First-principles data

- intermetallic MgTaNi<sub>2</sub> (P4/mmm, no. 123), substitutional Nb impurity at the Ta site (Nb<sub>Ta</sub>), 1/8 substitution: MS-B86bl density of states within about 0.4 eV of the Fermi level 0.672 states/eV per atom
- ordered FeGa<sub>0.5</sub>Al<sub>0.5</sub> (P4/mmm, no. 123), neutral Al monovacancy (V<sub>Al</sub>), 32 atoms per supercell: r2SCAN density of states within about 0.4 eV of the Fermi level 0.832 states/eV per atom, spin polarisation near the Fermi level -49.30 %, largest spin moment on one atom 2.515 μB
- NiHfP2 (P4/nmm), Co substituting for Ni, 1 in 8: PBEsol density of states within about 0.4 eV of the Fermi level 0.464 states/eV per atom, spin polarisation near the Fermi level -12.17 %, net spin moment of the cell 1.535 μB, largest spin moment on one atom 0.742 μB
- intermetallic Ag<sub>7</sub>Sn (Fm-3m, no. 225), neutral Sn-on-Ag antisite (Sn<sub>Ag</sub>) (next to 10 Ag and 2 Sn), 32 atoms per supercell: LDA density of states within about 0.4 eV of the Fermi level 0.296 states/eV per atom
- intermetallic Ta<sub>3</sub>MoZn<sub>8</sub> (P3m1, no. 156), neutral Zn monovacancy (V<sub>Zn</sub>) (site 3 of 4), 36 atoms per supercell: HSE06 density of states within about 0.4 eV of the Fermi level 0.326 states/eV per atom
- FeRhS4 (P21/c): r2SCAN density of states within about 0.4 eV of the Fermi level 0.609 states/eV per atom
- palladium silver oxide (PdAgO<sub>3</sub>) (Cmmm, no. 65), substitutional S impurity at the O site (S<sub>O</sub>) (3-fold site), 1/18 substitution: LDA density of states within about 0.4 eV of the Fermi level 0.412 states/eV per atom
- intermetallic TiIrZn<sub>2</sub> (F-43m, no. 216), substitutional Nb impurity at the Ti site (Nb<sub>Ti</sub>), 1/8 substitution: PBEsol density of states within about 0.4 eV of the Fermi level 0.635 states/eV per atom
- Pd2In3 (P-3m1), Nb substituting for Pd, 16.7% Nb: HSE06 density of states within about 0.4 eV of the Fermi level 0.351 states/eV per atom
- intermetallic Hf<sub>2</sub>MoGa<sub>5</sub> (I4/mmm, no. 139), neutral Ga-on-Mo antisite (Ga<sub>Mo</sub>), 32 atoms per supercell: HSE06 density of states within about 0.4 eV of the Fermi level 0.326 states/eV per atom
- S5 Se3 Ta1 W3 (P1, no. 1), neutral S monovacancy (V<sub>S</sub>) (site 2 of 5), 24 atoms per supercell: HISS (remark: doubtful: the average over energy may be far from the value at the Fermi level itself, and can even change the other way) density of states within about 0.4 eV of the Fermi level 0.067 states/eV per atom
- zirconium molybdenum silicide (ZrMoSi) (Pnma, no. 62): MS-B86bl density of states within about 0.4 eV of the Fermi level 0.452 states/eV per atom